[r2SCAN meta-GGA] amorphous mixed oxide of indium, gallium and zinc in the atomic proportions 3:1:2, Zn atom (bonded to 5 O; 3.51 Å from the defect) at interstitial H (charge +1; as a hydroxyl; nearest metals In at 2.5 Å, Ga at 2.5 Å, In at 2.6 Å, In at 2.7 Å and Zn at 2.8 Å) (remark: not checked against measurements; a learned potential made the glass; without the cell's charged background, about 0.2 eV higher per unit of positive charge; with the core hole its sign may differ): initial-state Zn 1s binding-energy shift (relative to its element's mean in the defect-free film) = -0.06 eV, initial-state Zn 1s binding-energy shift (relative to the same atom without the defect) = 0.08 eV
[r2SCAN meta-GGA] amorphous In-Ga-Zn oxide (In:Ga:Zn = 2:1:3), Zn atom (bonded to 4 O; 2.24 Å from the defect) at two interstitial H from a split H2 (charge 0; as one H on metal and a hydroxyl; the metals nearest to either H are Zn at 1.7 Å, Zn at 1.8 Å, Zn at 2.2 Å, In at 2.6 Å and In at 2.8 Å) (remark: not checked against measurements; a learned potential made the glass; with the core hole its sign may differ): initial-state Zn 1s binding-energy shift (relative to its element's mean in the defect-free film) = -0.02 eV, initial-state Zn 1s binding-energy shift (relative to the same atom without the defect) = 0.23 eV
[r2SCAN meta-GGA] amorphous gallium zinc oxide with an atomic Ga:Zn ratio of 1:5, Zn atom (bonded to 4 O; 3.86 Å from the defect) at an O vacancy holding two H (charge +2; as one H on metal and a hydroxyl; the missing O was bonded to 4 Zn; nearest metals Zn at 1.9 Å, Zn at 1.9 Å, Zn at 2.3 Å, Zn at 2.9 Å and Zn at 3.1 Å) (remark: not checked against measurements; a learned potential made the glass; without the cell's charged background, about 0.2 eV higher per unit of positive charge; with the core hole its sign may differ): initial-state Zn 1s binding-energy shift (relative to its element's mean in the defect-free film) = 0.01 eV, initial-state Zn 1s binding-energy shift (relative to the same atom without the defect) = 0.11 eV
[r2SCAN meta-GGA] amorphous Ga-Zn oxide (Ga:Zn = 1:1), Zn atom (bonded to 4 O; 2.49 Å from the defect) (the lower in shift of 2 such) at interstitial H (charge +1; as a hydroxyl; nearest metals Zn at 2.4 Å, Zn at 2.5 Å, Zn at 2.5 Å, Ga at 3.0 Å and Zn at 3.0 Å) (remark: not checked against measurements; a learned potential made the glass; without the cell's charged background, about 0.2 eV higher per unit of positive charge; with the core hole its sign may differ): initial-state Zn 1s binding-energy shift (relative to its element's mean in the defect-free film) = -0.14 eV, initial-state Zn 1s binding-energy shift (relative to the same atom without the defect) = 0.42 eV
[r2SCAN meta-GGA] amorphous mixed oxide of indium, gallium and zinc in the atomic proportions 3:2:1, Zn atom (bonded to 4 O; 2.88 Å from the defect) at an O vacancy holding one H (charge -1; as H on metal; the missing O was bonded to 2 In, 1 Ga and 1 Zn; nearest metals Ga at 1.6 Å, In at 2.1 Å, In at 2.2 Å, Zn at 2.9 Å and Zn at 3.0 Å) (remark: not checked against measurements; a learned potential made the glass; it may ionize in a larger cell; metals trap two of the electrons, and in HSE06 such forms are almost never as stable as charge +1; without the cell's charged background, about 0.2 eV higher per unit of positive charge; with the core hole its sign may differ): initial-state Zn 1s binding-energy shift (relative to its element's mean in the defect-free film) = -0.25 eV, initial-state Zn 1s binding-energy shift (relative to the same atom without the defect) = -0.06 eV
[r2SCAN meta-GGA] amorphous mixed oxide of indium, gallium and zinc in the atomic proportions 1:2:1, Zn atom (bonded to 4 O; 2.57 Å from the defect) at interstitial H (charge -1; as a hydroxyl; nearest metals Ga at 2.2 Å, Zn at 2.4 Å, Zn at 2.5 Å, Ga at 2.5 Å and Zn at 2.6 Å) (remark: not checked against measurements; a learned potential made the glass; metals trap two of the electrons, and in HSE06 such forms are almost never as stable as charge +1; includes a lasting rearrangement of the glass; without the cell's charged background, about 0.2 eV higher per unit of positive charge; with the core hole its sign may differ): initial-state Zn 1s binding-energy shift (relative to its element's mean in the defect-free film) = -0.31 eV, initial-state Zn 1s binding-energy shift (relative to the same atom without the defect) = -0.27 eV
[r2SCAN meta-GGA] amorphous mixed oxide of indium, gallium and zinc in the atomic proportions 4:1:1, Zn atom (bonded to 5 O; to 6 O without the defect; 3.91 Å from the defect) at an O vacancy (charge +2; the missing O was bonded to 4 In; nearest metals In at 2.0 Å, In at 2.3 Å, In at 2.5 Å, In at 2.6 Å and In at 3.1 Å) (remark: not checked against measurements; a learned potential made the glass; includes a lasting rearrangement of the glass; without the cell's charged background, about 0.2 eV higher per unit of positive charge; with the core hole its sign may differ): initial-state Zn 1s binding-energy shift (relative to its element's mean in the defect-free film) = -0.16 eV, initial-state Zn 1s binding-energy shift (relative to the same atom without the defect) = 0.13 eV
[r2SCAN meta-GGA] amorphous mixed oxide of indium, gallium and zinc in the atomic proportions 1:3:6, Zn atom (bonded to 4 O; 3.85 Å from the defect) at interstitial H (charge +1; as a hydroxyl; nearest metals Zn at 2.5 Å, Zn at 2.5 Å, Zn at 2.6 Å, Ga at 3.1 Å and In at 3.6 Å) (remark: not checked against measurements; a learned potential made the glass; includes a lasting rearrangement of the glass; without the cell's charged background, about 0.2 eV higher per unit of positive charge; with the core hole its sign may differ): initial-state Zn 1s binding-energy shift (relative to its element's mean in the defect-free film) = -0.36 eV, initial-state Zn 1s binding-energy shift (relative to the same atom without the defect) = 0.06 eV